## Zr₂AlN MAX phase, (10-10) surface plane
PBEsol results
electron work function: 3.72 eV

## monoclinic Rb₂Mo(O₂)₄ (No. 14)
G0W0 from r2SCAN results
calculated Eg (G0W0): 4.52 eV

## cubic gallium bismuth arsenide (Ga₈BiAs₇) (No. 216)
r2SCAN results
bulk modulus B0: 67 GPa

## tetragonal cadmium gallium tin arsenide (CdGa₂SnAs₄) (No. 121)
r2SCAN results
density: 5.47 g/cc
E_compound − E_competing phases: 25 meV/atom
energy of cohesion: 2.99 eV per atom